First-principles data

Task: estimate the PET-OMAD-S (machine-learned potential) result for klockmannite CuSe in P6_3/mmc (+2.4% biaxial strain in the (0001) plane).
Answer: strain energy 12.80 meV/atom and average of the two in-plane principal stresses (tension taken as positive) 4.202 GPa

Task: estimate the PET-OMat-S (machine-learned potential) result for PdPt2Te3 in Cmc2_1 (+2% biaxial strain in the (001) plane, other dimensions held).
Answer: strain energy 10.69 meV/atom and average of the two in-plane principal stresses (tension taken as positive) 3.599 GPa

Task: estimate the PET-MAD-S 1.6+D3(BJ) (machine-learned potential) result for CaF2 in P4_2/mnm (+2.4% biaxial strain in the (001) plane).
Answer: strain energy 5.880 meV/atom and average of the two in-plane principal stresses (tension taken as positive) 2.411 GPa

Q: What does MACE-MPA-0 (machine-learned potential) give for hexagonal LuSi2 (+1.5% biaxial strain in the (0001) plane)?
A: The strain energy is 4.449 meV/atom and the average of the two in-plane principal stresses (tension taken as positive) is 2.573 GPa.